Computed values

[r2SCAN] 1T-cobalt ditelluride: plasma energy ħω_p (r2SCAN) = 4.43 eV, electrical resistivity of a square nanowire 8 nm wide at 300 K (r2SCAN) = 36.5 μΩ cm, phonon-limited resistivity at 77 K from the Ziman formula (r2SCAN) = 4.87 μΩ cm, phonon-limited temperature coefficient of resistivity α (r2SCAN, 300 K) = 0.35 % per K, Drude relaxation time at 300 K (r2SCAN) = 9.4 fs, ρ_max/ρ_min over crystal directions = 2.42
[r2SCAN] LuCuAl (space group P-62m): plasma energy ħω_p (r2SCAN) = 4.46 eV, electrical resistivity of a square nanowire 8 nm wide at 300 K (r2SCAN) = 26.4 μΩ cm, phonon-limited resistivity at 77 K from the Ziman formula (r2SCAN) = 3.71 μΩ cm, relative temperature coefficient of the electron-phonon resistivity, d(ln ρ)/dT, at 300 K = 0.36 % per K, Drude relaxation time at 300 K (r2SCAN) = 11.1 fs, maximum-to-minimum directional resistivity ratio from the r²SCAN functional = 1.34
[r2SCAN] Heusler YPd2In: plasma energy ħω_p (r2SCAN) = 5.91 eV, electrical resistivity of a square nanowire 8 nm wide at 300 K (r2SCAN) = 32.2 μΩ cm, phonon-limited resistivity at 77 K from the Ziman formula (r2SCAN) = 4.99 μΩ cm, phonon-limited temperature coefficient of resistivity α (r2SCAN, 300 K) = 0.34 % per K, Drude relaxation time at 300 K (r2SCAN) = 6.3 fs, maximum-to-minimum directional resistivity ratio from the r²SCAN functional = 1
[r2SCAN] ThPdIn (space group #189): plasma energy ħω_p (r2SCAN) = 2.85 eV, electrical resistivity of a square nanowire 8 nm wide at 300 K (r2SCAN) = 44.6 μΩ cm, phonon-limited resistivity at 77 K from the Ziman formula (r2SCAN) = 9.82 μΩ cm, phonon-limited temperature coefficient of resistivity α (r2SCAN, 300 K) = 0.34 % per K, Drude relaxation time at 300 K (r2SCAN) = 13.1 fs, maximum-to-minimum directional resistivity ratio from the r²SCAN functional = 1.8
[r2SCAN] Th2Mo2C3 (space group #12): plasma energy ħω_p (r2SCAN) = 2.54 eV, electrical resistivity of a square nanowire 8 nm wide at 300 K (r2SCAN) = 81.1 μΩ cm, phonon-limited resistivity at 77 K from the Ziman formula (r2SCAN) = 4.74 μΩ cm, phonon-limited temperature coefficient of resistivity α (r2SCAN, 300 K) = 0.436 % per K, Drude relaxation time at 300 K (r2SCAN) = 17.6 fs, maximum-to-minimum directional resistivity ratio from the r²SCAN functional = 2.23
[r2SCAN] full-Heusler ScPd2Sn: plasma energy ħω_p (r2SCAN) = 4.53 eV, electrical resistivity of a square nanowire 8 nm wide at 300 K (r2SCAN) = 64.3 μΩ cm, phonon-limited resistivity at 77 K from the Ziman formula (r2SCAN) = 10.73 μΩ cm, phonon-limited temperature coefficient of resistivity α (r2SCAN, 300 K) = 0.34 % per K, Drude relaxation time at 300 K (r2SCAN) = 5.0 fs, maximum-to-minimum directional resistivity ratio from the r²SCAN functional = 1
[r2SCAN] MnP-type palladium monosilicide (space group #62): plasma energy ħω_p (r2SCAN) = 5.47 eV, electrical resistivity of a square nanowire 8 nm wide at 300 K (r2SCAN) = 20.5 μΩ cm, phonon-limited electrical resistivity at 77 K from the Ziman formula = 2.37 μΩ cm, phonon-limited temperature coefficient of resistivity α (r2SCAN, 300 K) = 0.367 % per K, Drude relaxation time at 300 K (r2SCAN) = 10.9 fs, maximum-to-minimum directional resistivity ratio from the r²SCAN functional = 1.39
[r2SCAN] SrNiAsH2 (space group #194): plasma energy ħω_p (r2SCAN) = 4.37 eV, electrical resistivity of a square nanowire 8 nm wide at 300 K (r2SCAN) = 29.3 μΩ cm, phonon-limited resistivity at 77 K from the Ziman formula (r2SCAN) = 2.61 μΩ cm, relative temperature coefficient of the electron-phonon resistivity, d(ln ρ)/dT, at 300 K = 0.40 % per K, Drude relaxation time at 300 K (r2SCAN) = 15.0 fs, maximum-to-minimum directional resistivity ratio from the r²SCAN functional = 1.03
[r2SCAN] ZrAs (space group Fm-3m): plasma energy ħω_p (r2SCAN) = 6.12 eV, electrical resistivity of a square nanowire 8 nm wide at 300 K (r2SCAN) = 48.1 μΩ cm, phonon-limited resistivity at 77 K from the Ziman formula (r2SCAN) = 8.13 μΩ cm, phonon-limited temperature coefficient of resistivity α (r2SCAN, 300 K) = 0.35 % per K, Drude relaxation time at 300 K (r2SCAN) = 3.2 fs, maximum-to-minimum directional resistivity ratio from the r²SCAN functional = 1
[r2SCAN] ThGe (space group #225): plasma energy ħω_p (r2SCAN) = 1.54 eV, phonon-limited resistivity at 77 K from the Ziman formula (r2SCAN) = 6.05 μΩ cm, phonon-limited temperature coefficient of resistivity α (r2SCAN, 300 K) = 0.36 % per K, Drude relaxation time at 300 K (r2SCAN) = 55.7 fs, maximum-to-minimum directional resistivity ratio from the r²SCAN functional = 1, lowest principal value of ρe-ph at 300 K from the r2SCAN functional = 37.26 μΩ cm
[r2SCAN] Sc2TcCu (space group P4/mmm): plasma energy ħω_p (r2SCAN) = 4.78 eV, electrical resistivity of a square nanowire 8 nm wide at 300 K (r2SCAN) = 16.7 μΩ cm, phonon-limited resistivity at 77 K from the Ziman formula (r2SCAN) = 2.83 μΩ cm, phonon-limited temperature coefficient of resistivity α (r2SCAN, 300 K) = 0.362 % per K, Drude relaxation time at 300 K (r2SCAN) = 11.9 fs, maximum-to-minimum directional resistivity ratio from the r²SCAN functional = 2.45
[r2SCAN] nickel monotelluride (NiTe) (space group #166): plasma energy ħω_p (r2SCAN) = 4.72 eV, electrical resistivity of a square nanowire 8 nm wide at 300 K (r2SCAN) = 28.8 μΩ cm, phonon-limited resistivity at 77 K from the Ziman formula (r2SCAN) = 4.69 μΩ cm, phonon-limited temperature coefficient of resistivity α (r2SCAN, 300 K) = 0.35 % per K, Drude relaxation time at 300 K (r2SCAN) = 9.3 fs, ρ_max/ρ_min over crystal directions = 2.53
[r2SCAN] Y3AlN (space group #221): plasma energy ħω_p (r2SCAN) = 3.22 eV, electrical resistivity of a square nanowire 8 nm wide at 300 K (r2SCAN) = 58.3 μΩ cm, phonon-limited resistivity at 77 K from the Ziman formula (r2SCAN) = 3.41 μΩ cm, phonon-limited temperature coefficient of resistivity α (r2SCAN, 300 K) = 0.38 % per K, Drude relaxation time at 300 K (r2SCAN) = 18.6 fs, maximum-to-minimum directional resistivity ratio from the r²SCAN functional = 1
[r2SCAN] Zr2CAs (space group #194): plasma energy ħω_p (r2SCAN) = 4.21 eV, electrical resistivity of a square nanowire 8 nm wide at 300 K (r2SCAN) = 41.6 μΩ cm, phonon-limited resistivity at 77 K from the Ziman formula (r2SCAN) = 4.13 μΩ cm, phonon-limited temperature coefficient of resistivity α (r2SCAN, 300 K) = 0.41 % per K, Drude relaxation time at 300 K (r2SCAN) = 6.8 fs, maximum-to-minimum directional resistivity ratio from the r²SCAN functional = 3.36
[r2SCAN] ThCo2B2N (space group #139): plasma energy ħω_p (r2SCAN) = 4.50 eV, electrical resistivity of a square nanowire 8 nm wide at 300 K (r2SCAN) = 29.5 μΩ cm, phonon-limited resistivity at 77 K from the Ziman formula (r2SCAN) = 2.39 μΩ cm, relative temperature coefficient of the electron-phonon resistivity, d(ln ρ)/dT, at 300 K = 0.43 % per K, Drude relaxation time at 300 K (r2SCAN) = 10.7 fs, maximum-to-minimum directional resistivity ratio from the r²SCAN functional = 1.27
[r2SCAN] L12 LuAl3 (space group #221): plasma energy ħω_p (r2SCAN) = 6.21 eV, electrical resistivity of a square nanowire 8 nm wide at 300 K (r2SCAN) = 26.4 μΩ cm, phonon-limited resistivity at 77 K from the Ziman formula (r2SCAN) = 0.75 μΩ cm, phonon-limited temperature coefficient of resistivity α (r2SCAN, 300 K) = 0.39 % per K, Drude relaxation time at 300 K (r2SCAN) = 18.2 fs, maximum-to-minimum directional resistivity ratio from the r²SCAN functional = 1
[r2SCAN] NiRhAs (space group #129): plasma energy ħω_p (r2SCAN) = 3.31 eV, electrical resistivity of a square nanowire 8 nm wide at 300 K (r2SCAN) = 51.0 μΩ cm, phonon-limited resistivity at 77 K from the Ziman formula (r2SCAN) = 2.27 μΩ cm, phonon-limited temperature coefficient of resistivity α (r2SCAN, 300 K) = 0.36 % per K, Drude relaxation time at 300 K (r2SCAN) = 33.8 fs, ρ_max/ρ_min over crystal directions = 1.29
[r2SCAN] La2MgNi2 (space group #127): plasma energy ħω_p (r2SCAN) = 3.30 eV, electrical resistivity of a square nanowire 8 nm wide at 300 K (r2SCAN) = 69.9 μΩ cm, phonon-limited resistivity at 77 K from the Ziman formula (r2SCAN) = 14.68 μΩ cm, relative temperature coefficient of the electron-phonon resistivity, d(ln ρ)/dT, at 300 K = 0.343 % per K, Drude relaxation time at 300 K (r2SCAN) = 6.5 fs, maximum-to-minimum directional resistivity ratio from the r²SCAN functional = 1.31
[r2SCAN] ε-dititanium nitride: plasma energy ħω_p (r2SCAN) = 3.94 eV, electrical resistivity of a square nanowire 8 nm wide at 300 K (r2SCAN) = 18.5 μΩ cm, phonon-limited resistivity at 77 K from the Ziman formula (r2SCAN) = 1.48 μΩ cm, relative temperature coefficient of the electron-phonon resistivity, d(ln ρ)/dT, at 300 K = 0.45 % per K, Drude relaxation time at 300 K (r2SCAN) = 13.6 fs, maximum-to-minimum directional resistivity ratio from the r²SCAN functional = 2.91
[r2SCAN] shandite-type Pd3Pb2Se2: plasma energy ħω_p (r2SCAN) = 2.07 eV, phonon-limited resistivity at 77 K from the Ziman formula (r2SCAN) = 28.01 μΩ cm, phonon-limited temperature coefficient of resistivity α (r2SCAN, 300 K) = 0.34 % per K, electron momentum relaxation time at 300 K (Drude model) = 9.0 fs, maximum-to-minimum directional resistivity ratio from the r²SCAN functional = 1.17, lowest principal value of ρe-ph at 300 K from the r2SCAN functional = 115.16 μΩ cm
[r2SCAN] TiAsTe (space group #71): plasma energy ħω_p (r2SCAN) = 1.57 eV, electrical resistivity of a square nanowire 8 nm wide at 300 K (r2SCAN) = 87.8 μΩ cm, phonon-limited resistivity at 77 K from the Ziman formula (r2SCAN) = 6.59 μΩ cm, phonon-limited temperature coefficient of resistivity α (r2SCAN, 300 K) = 0.38 % per K, electron momentum relaxation time at 300 K (Drude model) = 38.7 fs, maximum-to-minimum directional resistivity ratio from the r²SCAN functional = 2.37
[r2SCAN] MAX-phase niobium gallium carbide: plasma energy ħω_p (r2SCAN) = 4.58 eV, electrical resistivity of a square nanowire 8 nm wide at 300 K (r2SCAN) = 29.1 μΩ cm, phonon-limited resistivity at 77 K from the Ziman formula (r2SCAN) = 2.94 μΩ cm, relative temperature coefficient of the electron-phonon resistivity, d(ln ρ)/dT, at 300 K = 0.40 % per K, Drude relaxation time at 300 K (r2SCAN) = 9.8 fs, maximum-to-minimum directional resistivity ratio from the r²SCAN functional = 2.75
[r2SCAN] KCu4Se3 (space group #123): plasma energy ħω_p (r2SCAN) = 2.26 eV, electrical resistivity of a square nanowire 8 nm wide at 300 K (r2SCAN) = 89.1 μΩ cm, phonon-limited resistivity at 77 K from the Ziman formula (r2SCAN) = 18.40 μΩ cm, phonon-limited temperature coefficient of resistivity α (r2SCAN, 300 K) = 0.34 % per K, Drude relaxation time at 300 K (r2SCAN) = 11.3 fs, ρ_max/ρ_min over crystal directions = 4.56
[r2SCAN] LaCo2B2N (space group #139): plasma energy ħω_p (r2SCAN) = 2.79 eV, electrical resistivity of a square nanowire 8 nm wide at 300 K (r2SCAN) = 42.1 μΩ cm, phonon-limited resistivity at 77 K from the Ziman formula (r2SCAN) = 2.55 μΩ cm, relative temperature coefficient of the electron-phonon resistivity, d(ln ρ)/dT, at 300 K = 0.43 % per K, Drude relaxation time at 300 K (r2SCAN) = 27.7 fs, maximum-to-minimum directional resistivity ratio from the r²SCAN functional = 1.26
[r2SCAN] LaAu (space group #63): plasma energy ħω_p (r2SCAN) = 4.11 eV, electrical resistivity of a square nanowire 8 nm wide at 300 K (r2SCAN) = 35.7 μΩ cm, phonon-limited resistivity at 77 K from the Ziman formula (r2SCAN) = 5.31 μΩ cm, phonon-limited temperature coefficient of resistivity α (r2SCAN, 300 K) = 0.34 % per K, Drude relaxation time at 300 K (r2SCAN) = 12.0 fs, ρ_max/ρ_min over crystal directions = 1.21
[r2SCAN] RbRh2P2 (space group #139): plasma energy ħω_p (r2SCAN) = 3.44 eV, electrical resistivity of a square nanowire 8 nm wide at 300 K (r2SCAN) = 27.2 μΩ cm, phonon-limited resistivity at 77 K from the Ziman formula (r2SCAN) = 2.43 μΩ cm, phonon-limited temperature coefficient of resistivity α (r2SCAN, 300 K) = 0.391 % per K, electron momentum relaxation time at 300 K (Drude model) = 20.4 fs, maximum-to-minimum directional resistivity ratio from the r²SCAN functional = 20.75
[r2SCAN] YRhGeH2 (space group #194): plasma energy ħω_p (r2SCAN) = 4.79 eV, electrical resistivity of a square nanowire 8 nm wide at 300 K (r2SCAN) = 46.0 μΩ cm, phonon-limited resistivity at 77 K from the Ziman formula (r2SCAN) = 7.03 μΩ cm, relative temperature coefficient of the electron-phonon resistivity, d(ln ρ)/dT, at 300 K = 0.369 % per K, Drude relaxation time at 300 K (r2SCAN) = 5.4 fs, maximum-to-minimum directional resistivity ratio from the r²SCAN functional = 1.58
[r2SCAN] Na2Au (space group #140): plasma energy ħω_p (r2SCAN) = 5.90 eV, phonon-limited resistivity at 77 K from the Ziman formula (r2SCAN) = 0.98 μΩ cm, phonon-limited temperature coefficient of resistivity α (r2SCAN, 300 K) = 0.345 % per K, Drude relaxation time at 300 K (r2SCAN) = 30.1 fs, maximum-to-minimum directional resistivity ratio from the r²SCAN functional = 5.31, lowest principal value of ρe-ph at 300 K from the r2SCAN functional = 2.14 μΩ cm
[r2SCAN] L12 Pt3In (space group #221): plasma energy ħω_p (r2SCAN) = 5.00 eV, electrical resistivity of a square nanowire 8 nm wide at 300 K (r2SCAN) = 34.3 μΩ cm, phonon-limited resistivity at 77 K from the Ziman formula (r2SCAN) = 4.38 μΩ cm, phonon-limited temperature coefficient of resistivity α (r2SCAN, 300 K) = 0.34 % per K, electron momentum relaxation time at 300 K (Drude model) = 9.3 fs, maximum-to-minimum directional resistivity ratio from the r²SCAN functional = 1
[r2SCAN] NiAs-type nickel polonide: plasma energy ħω_p (r2SCAN) = 6.29 eV, electrical resistivity of a square nanowire 8 nm wide at 300 K (r2SCAN) = 22.2 μΩ cm, phonon-limited resistivity at 77 K from the Ziman formula (r2SCAN) = 2.52 μΩ cm, phonon-limited temperature coefficient of resistivity α (r2SCAN, 300 K) = 0.35 % per K, Drude relaxation time at 300 K (r2SCAN) = 9.7 fs, ρ_max/ρ_min over crystal directions = 1.16
[r2SCAN] PrPd2Si2 (space group #139): plasma energy ħω_p (r2SCAN) = 5.50 eV, electrical resistivity of a square nanowire 8 nm wide at 300 K (r2SCAN) = 15.8 μΩ cm, phonon-limited resistivity at 77 K from the Ziman formula (r2SCAN) = 2.39 μΩ cm, phonon-limited temperature coefficient of resistivity α (r2SCAN, 300 K) = 0.366 % per K, Drude relaxation time at 300 K (r2SCAN) = 11.2 fs, ρ_max/ρ_min over crystal directions = 2.35
[r2SCAN] YPd5Al2 (space group #139): plasma energy ħω_p (r2SCAN) = 4.07 eV, electrical resistivity of a square nanowire 8 nm wide at 300 K (r2SCAN) = 21.9 μΩ cm, phonon-limited resistivity at 77 K from the Ziman formula (r2SCAN) = 1.48 μΩ cm, relative temperature coefficient of the electron-phonon resistivity, d(ln ρ)/dT, at 300 K = 0.37 % per K, Drude relaxation time at 300 K (r2SCAN) = 31.8 fs, maximum-to-minimum directional resistivity ratio from the r²SCAN functional = 1.68